Simulation summary

Cs2CoCl4 (space group Pnma) was studied in r²SCAN+U+rVV10, where its ΔH_f equals -1.82 eV per atom.
Within r2SCAN, RbCu2Br3 (space group Cmcm) is found to have a ΔH_f of -0.92 eV per atom.
ZrSc₄Si₅ (space group Cmcm, #63) was studied in PBE, where its net magnetization equals 0.00 μB/atom.
Within HSE06, ZnGdPO (space group R3̄m, #166) is found to have a calculated bandgap of 2.07 eV.
Mn₂NaO₄ (space group P2₁, #4) was studied in r²SCAN+U, where its volume per atom equals 10.0 Å^3/atom.
Within r²SCAN+rVV10, Ti₃O₄F₃ (space group Pmmm, #47) is found to have a ρ_calc of 3.54 g cm⁻³, an energy above the lowest-energy combination of other phases of 58 meV/atom, a crystal binding energy relative to isolated atoms of 6.34 eV per atom and a DOS at E_F of 0.26 per eV per atom.
Within r2SCAN, Li₂C₂O₄ (lithium oxalate) (space group C2/m, #12) is found to have a calculated bandgap of 3.16 eV.
BaB₂O₃F₂ (space group P2₁, #4) was studied in r2SCAN, where its ΔH_f equals -3.20 eV per atom.
La3Tl (space group Pm-3m) was studied in r2SCAN, where its ρ_calc equals 7.88 g cm⁻³, its energy above the lowest-energy combination of other phases equals 3 meV/atom, its crystal binding energy relative to isolated atoms equals 3.79 eV per atom and its DOS at E_F equals 1.13 per eV per atom.
KCoF3 (space group Pm-3m) was studied in r²SCAN+U, where its maximum altermagnetic splitting ΔE_max equals 0.06 eV, its average altermagnetic (AM) splitting of opposite-spin bands equals 0.010 eV and its stabilization energy of the best altermagnetic state over the best non-altermagnetic state equals 14.1 meV per magnetic atom.
Ir₃UB₂ (space group P6/mmm, #191) was studied in PBE, where its maximum magnetic moment on an individual atom equals 1.99 μB, its saturation magnetisation μ_0M_s equals 0.30 T, its abs(P(E_F)) equals 73 % and its energy gain of the FM state over the most stable alternative spin configuration equals 3 meV per magnetic atom.
Within diffusion Monte Carlo on cohesion (with LDA's fixed nodes, against r²SCAN+rVV10), BeLiSb (space group P6₃mc, #186) is found to have a cohesive energy correction ΔE_coh from diffusion quantum Monte Carlo of -0.25 eV per atom.